First-principles data

Task: estimate the PBEsol result for a (100)-cut slab of Fe₄Pd₄Ni₅ (thickness ≈ 9 Å, indices referred to the ordered cell, Co substituted for the outermost Fe).
Answer: mean nearest-neighbour (NN) spacing 2.430 angstrom, out-of-plane distance between the outermost atoms 8.335 angstrom and distance from a substituent to the closest unsubstituted atom of the slab 2.316 angstrom

Task: estimate the PBEsol result for a (010)-oriented surface of In₂Ga₂BAs₅ [Cm, monoclinic] (5.9 Å thick film).
Answer: E_vac − E_VBM 4.98 eV

Task: estimate the HISS+SOC result for a (010)-oriented surface of Sr₂Cu₂HfSe₅ [C2/m, monoclinic] (4.0 Å thick film).
Answer: calculated lowest direct bandgap 3.167 eV

Task: estimate the LDA result for Pb replacing Ta (PbTa) (site 1 of 2) in TiTa₂WN₄ [P3m1, trigonal] (1 of 8 replaced) (remark: doubtful: it includes the strain energy of another functional's geometry).
Answer: substitution energy 7.47 eV

Q: What does PBEsol give for Sb substituting for Si in EuPt2Si2 [C2/m] (1 in 12)?
A: The lattice parameter a is 5.629 angstrom, the lattice parameter b is 10.00 angstrom, the cell parameter along the c axis is 4.230 angstrom, the ⟨d_NN⟩ (dopant site, 5-fold coordination) is 2.673 angstrom and the atomic volume change ΔΩ/Ω_0 is 2.550 %.

Q: What does r2SCAN give for a neutral N interstitial (Nᵢ) in In₆NP₅ [Pmm2, orthorhombic] (cell size N_atoms = 24)?
A: The largest displacement magnitude among host-lattice atoms is 0.634 angstrom.

Task: estimate the r2SCAN result for a neutral O interstitial defect (Oᵢ) in VW₂CN₂ [P3m1, trigonal] (24-site supercell, all Δμ = 0 relative to the elemental phases).
Answer: formation energy 4.53 eV

Task: estimate the MS-B86bl result for BaLaGe₂ [Cmcm, orthorhombic].
Answer: calculated band gap 0.00 eV